DFT results

Stillinger-Weber (force field) predicts that orthorhombic Cd2Zn3Se4Te (space group Imm2, #44) has a lowest q = 0 optical phonon frequency ν_opt (minus sign if imaginary) of 49.53 1/cm.
MACE-MPA-0 (machine-learned potential) predicts that tetragonal NbVO4 (space group I4_1md, #109) has a lowest q = 0 optical phonon frequency ν_opt (minus sign if imaginary) of 65.37 1/cm.
DFT-PBE predicts that rhombohedral ordered CdS0.2Se0.8 (space group R3m, #160) has a lowest q = 0 optical phonon frequency ν_opt (minus sign if imaginary) of 24.63 1/cm.
DFT-PBE gives Cu2CdSn (space group P-6m2) a lowest q = 0 optical phonon frequency ν_opt (minus sign if imaginary) of 91.79 1/cm.
PET-OMAD-S (machine-learned potential) predicts that tetragonal Pb3S2Se (space group I4/mmm, #139) has a lowest q = 0 optical phonon frequency ν_opt (minus sign if imaginary) of 25.31 1/cm.
SevenNet-l3i5+D3(BJ) (machine-learned potential) predicts that monoclinic Mg2HgZnSe4 (space group Cm, #8) has a lowest q = 0 optical phonon frequency ν_opt (minus sign if imaginary) of 27.29 1/cm.
PET-MAD-S 1.6 (machine-learned potential) gives rhombohedral ordered Hf0.5Ti0.5H2 (space group R-3m, #166) a lowest q = 0 optical phonon frequency ν_opt (minus sign if imaginary) of 146.7 1/cm.
DFT-PBEsol gives MgSiAs2 (space group P3m1) a lowest q = 0 optical phonon frequency ν_opt (minus sign if imaginary) of 42.15 1/cm.
MACE-MPA-0 (machine-learned potential) predicts that Cu2NiSn (space group Cmcm) has a lowest q = 0 optical phonon frequency ν_opt (minus sign if imaginary) of 71.64 1/cm.
MACE-MPA-0 (machine-learned potential) gives rhombohedral NiAgAl2 (space group R-3m, #166) a lowest q = 0 optical phonon frequency ν_opt (minus sign if imaginary) of 59.62 1/cm.
DFT-PBE gives trigonal RhCo2 (space group P-3m1, #164) a lowest q = 0 optical phonon frequency ν_opt (minus sign if imaginary) of 103.5 1/cm.
PET-OMat-S (machine-learned potential) predicts that PdNiGeSi (space group P21/m) has a lowest q = 0 optical phonon frequency ν_opt (minus sign if imaginary) of 101.3 1/cm.